According to rev-vdW-DF2, Mo(cyclo[CCHCHCHCHCH])(CO)₃/Mo(110) has a shortest bond from adsorbate Mo to surface Mo of 2.60 Å, a shortest bond from adsorbate C to surface Mo of 2.15 Å, a shortest bond from adsorbate O to surface Mo of 2.14 Å, a longest Mo-C bond length within the adsorbate of 2.26 Å, a longest C-C bond length within the adsorbate of 1.46 Å and a longest C-O bond length within the adsorbate of 1.36 Å.